First-principles data

compound & space group & method & result \\
\hline
orthorhombic YbPdGa & Pnma, orthorhombic & r2SCAN & ħω_p 3.50 eV; rms electron group velocity at EF 3.11 ×10⁵ m/s; figure of merit ρ0λ 13.9 ×10⁻¹⁶ Ω m²; smallest principal plasma frequency 2.44 eV; maximum plasma energy ħω_p 4.27 eV; ρλ product along the best axis 9.23 ×10⁻¹⁶ Ω m² \\
monoclinic Mg5Sn6 & C2/m, monoclinic & r2SCAN & ħω_p 6.51 eV; rms electron group velocity at EF 10.6 ×10⁵ m/s; figure of merit ρ0λ 13.9 ×10⁻¹⁶ Ω m²; smallest principal plasma frequency 2.43 eV; maximum plasma energy ħω_p 7.90 eV; ρλ product along the best axis 9.98 ×10⁻¹⁶ Ω m² \\
tetragonal SrIrSiN & P4/nmm, tetragonal & r2SCAN & ħω_p 2.22 eV; rms electron group velocity at EF 5.42 ×10⁵ m/s; figure of merit ρ0λ 61.8 ×10⁻¹⁶ Ω m²; smallest principal plasma frequency 0.90 eV; maximum plasma energy ħω_p 2.64 eV; ρλ product along the best axis 45.5 ×10⁻¹⁶ Ω m² \\
orthorhombic ordered CaGa0.75Al0.25 & Pmm2, orthorhombic & r2SCAN & ħω_p 4.05 eV; rms electron group velocity at EF 6.07 ×10⁵ m/s; figure of merit ρ0λ 19.5 ×10⁻¹⁶ Ω m²; smallest principal plasma frequency 2.11 eV; maximum plasma energy ħω_p 6.06 eV; ρλ product along the best axis 9.66 ×10⁻¹⁶ Ω m² \\
tetragonal Au2Ga2Bi & I4/mmm, tetragonal & r2SCAN & ħω_p 7.19 eV; rms electron group velocity at EF 10.1 ×10⁵ m/s; figure of merit ρ0λ 10.7 ×10⁻¹⁶ Ω m²; smallest principal plasma frequency 5.97 eV; maximum plasma energy ħω_p 7.73 eV; ρλ product along the best axis 9.54 ×10⁻¹⁶ Ω m² \\
orthorhombic Sc3HfIr2 & Pmc21, orthorhombic & r2SCAN & ħω_p 2.14 eV; rms electron group velocity at EF 1.93 ×10⁵ m/s; figure of merit ρ0λ 22.4 ×10⁻¹⁶ Ω m²; smallest principal plasma frequency 1.76 eV; maximum plasma energy ħω_p 2.53 eV; ρλ product along the best axis 16.3 ×10⁻¹⁶ Ω m² \\
cubic V6CoGe & Pm-3, cubic & r2SCAN & ħω_p 2.24 eV; rms electron group velocity at EF 1.38 ×10⁵ m/s; figure of merit ρ0λ 15.4 ×10⁻¹⁶ Ω m² \\
tetragonal CaCu8Zn4 & I4/mmm, tetragonal & r2SCAN & ħω_p 6.15 eV; rms electron group velocity at EF 7.82 ×10⁵ m/s; figure of merit ρ0λ 10.7 ×10⁻¹⁶ Ω m²; smallest principal plasma frequency 5.77 eV; maximum plasma energy ħω_p 6.33 eV; ρλ product along the best axis 10.3 ×10⁻¹⁶ Ω m² \\